amorphous SiO2 with 4.1 OH per 100 Å² of surface, methoxo(methyl)bis(methylcyclopentadienyl)hafnium adsorbed on a full inhibitor layer of butylphosphonic acid (bound by BuPO3H2 + OH* → PC4H10O3* + H2O; 3.4 per nm²), less one molecule per cell,, 1.45 nm² cell; ωB97M-V//r2SCAN+rVV10 (remark: not checked against measurements; a better pose may have been missed; one patch of a glass that a learned potential made; the slab has a lower form); molecular E_ads, negative for exothermic adsorption -1.00 eV
clean (0001) surface of ruthenium, methoxo(methyl)bis(methylcyclopentadienyl)hafnium adsorbed on a full inhibitor layer of ethanol (bound by EtOH → C2H5O* + ½ H2; 5.7 per nm²), 1.57 nm² cell; rev-vdW-DF2//r2SCAN+rVV10 (remark: not checked against measurements); molecular E_ads, negative for exothermic adsorption -0.52 eV
clean (110) surface of tungsten, Si2Cl6 adsorbed on a full inhibitor layer of aniline (bound by aniline → C6H6N* + ½ H2; 2.0 per nm²), 1.48 nm² cell; r2SCAN+rVV10 (remark: not checked against measurements); molecular E_ads, negative for exothermic adsorption -2.43 eV
NH2/NH-terminated amorphous Si3N4 (4.3 NH2/nm², 4.3 NH/nm²), Mo(CO)6 adsorbed on a full inhibitor layer of 1,2,4-triazole (bound by triazole + NH2* → C2H2N3* + NH3; 3.4 per nm²), 1.16 nm² cell; HSE06-D3(BJ)//r2SCAN+rVV10 (remark: not checked against measurements; one patch of a glass that a learned potential made; the slab has a lower form); molecular E_ads, negative for exothermic adsorption -0.68 eV